DFT results

Formula, System, Theory, Remark, Result
the reaction CH3CH2OH* → CH3CHOH* + H* on Ru(0001) precovered with 1.3 cod per nm², "1.59 nm² cell, cod: 1,5-cyclooctadiene", rev-vdW-DF2, this method missed its lab check on clean surfaces' barriers, activation barrier relative to the adsorbed reactant 0.77 eV; transition-state energy relative to the separately adsorbed products 0.92 eV
dissociation of adsorbed Al(CH3)2Cl into adsorbed Al(CH3)2 and Cl on CO-precovered Al/Ni-terminated NiAl(110) (8.5 CO/nm²), in-plane cell area 0.94 nm², r2SCAN+rVV10//rev-vdW-DF2, the same calculation in rev-vdW-DF2 missed its lab check on clean surfaces' barriers; the saddle has no imaginary mode on a rigid slab, activation barrier relative to the adsorbed reactant 0.44 eV
reaction CoCp(CO)2* → Co(CO)2* + (Cp)* on Co/Si-terminated CoSi(100) precovered with 5.1 CH3 per nm², in-plane cell area 1.56 nm², r2SCAN+rVV10//rev-vdW-DF2, the same calculation in rev-vdW-DF2 missed its lab check on clean surfaces' barriers; DFT didn't follow the whole path; the slab's lower magnetic state isn't used, "activation barrier relative to the adsorbed reactant 1.49 eV; Ea,app (from the gas-phase reactant) -0.38 eV"
"SiCl3N(C(CH3)(NCH3))(CH3)* → Me-amd* + SiCl3* step on NiSi(010) (Ni/Si termination, axes b < a < c)", "Me-amd: N,N'-dimethylacetamidinate", RPBE//rev-vdW-DF2, "a lower, chelated state may have been missed; may include a sideways shift of the top layer, which this method favours; the saddle is mainly another motion than the bond's breaking", activation barrier relative to the adsorbed reactant 1.41 eV
dissociation of adsorbed Rh(hfac)(CO)2 into adsorbed Rh(hfac)(CO) and adsorbed CO on Rh(111) carrying 11.4 preadsorbed Al atoms per nm², "1.57 nm² cell, hfac: hexafluoroacetylacetonate", RPBE//rev-vdW-DF2, the surface itself rearranges; it may split as it lands; the layer has a lower arrangement that the search missed; the search may have missed a lower arrangement of the layer, activation barrier relative to the adsorbed reactant 0.57 eV
reaction Co(iPr-amd)2* → Co(CH3CH(CH3)NC(CH2)NCH(CH3)CH3)(iPr-amd)* + H* on Co/Si-terminated CoSi2(110), "iPr-amd: N,N'-diisopropylacetamidinate", RPBE//rev-vdW-DF2, "may be bound too weakly, as this method favours another spin; the barrier may be far too high, as the path may not begin at the reactant's lowest pose; the reactant is unbound in this method, so this means little", activation barrier relative to the adsorbed reactant 0.80 eV
the reaction Ir(C2H4)* → Ir* + C2H4* on Ir(100), -, r2SCAN+rVV10//rev-vdW-DF2, the same calculation in rev-vdW-DF2 missed its lab check; an earlier saddle may be higher, activation barrier relative to the adsorbed reactant 0.68 eV
CN* → C* + N* on C-precovered Mo(321) (9.0 C atoms/nm²), in-plane cell area 1.11 nm², RPBE//rev-vdW-DF2, the surface itself rearranges; the search may have missed a lower arrangement of the layer; may include a further rebuilding of the surface, "activation barrier relative to the adsorbed reactant 1.48 eV; transition-state energy relative to the separately adsorbed products 2.14 eV; TS energy shift, covered minus clean surface, gas-referenced 0.99 eV"
RuCl3* dissociation to RuCl2* + Cl* on the RuAl(110) surface exposing both Al and Ru, -, r2SCAN+rVV10//rev-vdW-DF2, the same calculation in rev-vdW-DF2 missed its lab check; the slab's lower magnetic state isn't used, activation barrier relative to the adsorbed reactant 0.17 eV
fragmentation of adsorbed Mo(CO)2 into Mo(CO) and CO adspecies on Si-terminated Mo5Si3(110), -, optB88-vdW//rev-vdW-DF2, "the same calculation in rev-vdW-DF2 missed its lab check; only an estimate, as no saddle converged", activation barrier relative to the adsorbed reactant 0.66 eV
iodine loss from adsorbed SiI3N(CH3)2 (SiI3N(CH3)2* → SiI2N(CH3)2* + I*) on the Mo/Si-terminated (110) slab of tetragonal MoSi2, -, rev-vdW-DF2, "this method missed its lab check; only an estimate, as no saddle converged; further bonds break past the saddle", "activation barrier relative to the adsorbed reactant 0.11 eV; Ea,app (from the gas-phase reactant) -2.77 eV"
"adsorbed cyclo[C(CH3)(SiI)CHCHCHCH] → adsorbed methylcyclopentadienyl + adsorbed SiI on HfSi(210), Si-terminated, axes b < c < a", -, RPBE//rev-vdW-DF2, -, activation barrier relative to the adsorbed reactant 0.55 eV
the reaction AlH(CH3)Cl* → Al(CH3)Cl* + H* on Al/Cu-terminated θ-CuAl2(101), -, r2SCAN+rVV10//rev-vdW-DF2, the same calculation in rev-vdW-DF2 missed its lab check, "activation barrier relative to the adsorbed reactant 0.10 eV; Ea,app (from the gas-phase reactant) -1.54 eV"
formation of AlCl2* and Cl* from AlCl3* on the Al/Co-terminated CoAl(110) slab with Al preadsorbed at an areal density of 14.3 nm⁻², in-plane cell area 0.91 nm², RPBE//rev-vdW-DF2, -, "activation barrier relative to the adsorbed reactant 0.13 eV; Ea,app (from the gas-phase reactant) -1.49 eV"
CH3CH* dissociating to CH3* + CH* on Al/Cu-terminated η2 CuAl(001) in the b < c < a axis convention, -, rev-vdW-DF2, this method missed its lab check, activation barrier relative to the adsorbed reactant 2.06 eV
reaction acac* → CH3C(O)CHC(CH2)O* + H* on Al-terminated Ni2Al3(10-11), acac: acetylacetonate, r2SCAN+rVV10//rev-vdW-DF2, the same calculation in rev-vdW-DF2 missed its lab check, activation barrier relative to the adsorbed reactant 0.92 eV